Calculated properties

free pair of neutral phosphorus and sulfur atoms, lowest-energy state found, classical scattering from the repulsive branch, P incident on S at rest, as a function of laboratory energy; scalar-relativistic r2SCAN (remark: not checked against measurements); nuclear stopping cross-section Sn(E) at E = 197 eV: 307 eV Å²; nuclear stopping cross-section Sn(E) at E = 590 eV: 495 eV Å²; nuclear stopping cross-section Sn(E) at E = 1966 eV: 736 eV Å²; nuclear stopping cross-section Sn(E) at E = 5898 eV: 921 eV Å²
L12 Rh3Sc; DFT-r2SCAN (remark: not checked against measurements); ρ₀ × λ, isotropic constant electron mean free path: 7.47 ×10⁻¹⁶ Ω m²